Calculated properties

Fe3Ba2O5 [Immm]
functional: SevenNet-0 (machine-learned potential)
remark: without LO-TO splitting
ω_max(Γ): 423 cm⁻¹

InGa6P6Sb [R3m]
functional: PET-OMat-S (machine-learned potential)
remark: without LO-TO splitting
ω_max(Γ): 364 cm⁻¹

Au5Co [Cmmm]
functional: EAM (force field)
remark: not the ground state; without LO-TO splitting
ω_max(Γ): 153 cm⁻¹

GaCo6Mn5 [Cmmm]
functional: MACE-MPA-0 (machine-learned potential)
remark: without LO-TO splitting
ω_max(Γ): 272 cm⁻¹